Calculated properties

Within r2SCAN+U, orthorhombic manganese(II) tellurite (MnTeO3) [Pnma] is found to have a shear elastic modulus of 45 GPa and a modulus of elasticity of 114 GPa. Within r2SCAN+rVV10, tetragonal Zn2HgCaTe4 [I-42m] is found to have a shear elastic modulus of 9 GPa and a modulus of elasticity of 25.8 GPa. The (010) surface of Ag3P11 [Cm] was studied in r²SCAN, where its ionization energy equals 5.20 eV. Cu(CO3)(OH) [P63/m] was studied in r2SCAN+rVV10, where its theoretical density equals 2.44 g/cm^3, its energy above the lowest-energy combination of other phases equals 96 meV/atom and its crystal binding energy relative to isolated atoms equals 4.65 eV per atom. Within r2SCAN+rVV10, cubic BiCa3P [Pm-3m] is found to have a shear elastic modulus of 31 GPa and a modulus of elasticity of 74 GPa. Within HSE, TmMgGa [P-62m] is found to have a bulk modulus calculated with the HSE06 hybrid functional of 65 GPa, a shear modulus (HSE06) of 57 GPa and an elastic modulus E at the HSE06 level of 133 GPa. Within AFQMC on cohesion (with the RPA's size correction), tetragonal Sr2Ba2As2O [I4/mmm] is found to have an atomisation energy per atom calculated with AFQMC of 4.07 eV per atom and a relative correlation contribution to the cohesive energy of 38 %. monoclinic Mn3MoB4 [Pm] was studied in r²SCAN, where its largest atom-resolved magnetic moment equals 2.60 μB, its saturation magnetisation μ_0M_s equals 1.17 T, its absolute DOS spin polarization at E_F equals 11 % and its energy advantage of parallel spin alignment over the best alternative arrangement equals 79 meV per magnetic atom.